DFT results

With PBEsol, with HSE06's band energies, we obtain for alpha-gallium(III) oxide (R-3c) (carriers: electrons) a share of electron resistivity from LA and TA phonon scattering (nearest 5%) of 5 % and a conduction-band density-of-states mass from the HSE06 band structure of 0.26 m0. With PBEsol, with HSE06's band energies, we obtain for beta-GaS (P63/mmc) a share of electron resistivity from LA and TA phonon scattering (nearest 5%) of 10 %, an electron momentum relaxation time of 13 fs, an electron mobility along the highest-mobility axis (full matrix elements) of 50 cm2/V·s, a thermopower magnitude at an electron density of 10¹⁸ cm⁻³ from the same model of 570 μV K⁻¹, a conduction-band density-of-states mass from the HSE06 band structure of 2.78 m0 and an electron mobility perpendicular to the c axis in a tetragonal, trigonal or hexagonal crystal of 50 cm2/V·s. Calculations on magnesium tin nitride (MgSnN2) (I-42d) with PBEsol, with HSE06's band energies yield a share of electron resistivity from LA and TA phonon scattering (nearest 5%) of 25 %, an electron momentum relaxation time of 140 fs, an electron mobility along the highest-mobility axis (full matrix elements) of 1300 cm2/V·s, a thermopower magnitude at an electron density of 10¹⁸ cm⁻³ from the same model of 250 μV K⁻¹, a conduction-band density-of-states mass from the HSE06 band structure of 0.19 m0 and an electron mobility perpendicular to the c axis in a tetragonal, trigonal or hexagonal crystal of 1300 cm2/V·s. Calculations on GeS2 (I-42d) (carriers: electrons) with PBEsol, with HSE06's band energies yield a share of electron resistivity from LA and TA phonon scattering (nearest 5%) of 0.00 % and a conduction-band density-of-states mass from the HSE06 band structure of 2.18 m0.